Calculated properties

Crystal  Case  Method  Isotropic HFCC for ¹³C [MHz]  Dipolar part of the ¹³C hyperfine interaction, (A∥ − A$_{iso}$)/2 [MHz]  Voronoi spin population of the atom [electrons]
4H-silicon carbide  point defect Co$_\text{Si}$, 4H polytype, charge -2, spin 3/2, on the hexagonal site of Si, about C3v symmetry, nucleus: C with 3 Si at 1.82 to 1.83 Å and 1 Co at 2.02 Å, 2.02 Å from the atom with the most spin, mean of 3 alike  DD-PBE0 on HSE06 geometries  0.21  2.31  0.071